Crystal, Space group, Method, ΔHf [eV/atom]
Ca1 Co1 Ir1 Si2, #119, DFT-r2SCAN, -0.8